Computed values

crystal; case; functional; activation barrier from the separately adsorbed reactants [eV]
H transfer from adsorbed CH3OH to adsorbed acac, giving Hacac* + CH3O*, on Ru(0001); Hacac: acetylacetone (enol), acac: acetylacetonate; RPBE//rev-vdW-DF2; 0.38